DFT results

| crystal | system | method | r(As–O_carboxyl) [Å] | smallest As–O bond length to a hydroxido ligand [Å] | longest As–OH bond length [Å] |
|---|---|---|---|---|---|
| [As(C$_3$H$_3$O$_4$)$_2$(OH)$_4$]⁻(aq) | octahedral, singlet, ligand bound by 2 carboxyl O, protonated at carboxyl O ×2; ligand, in any protonation state: malonate | B3LYP-D4/C-PCM with no outer waters | 2.014 | 1.786 | 1.820 |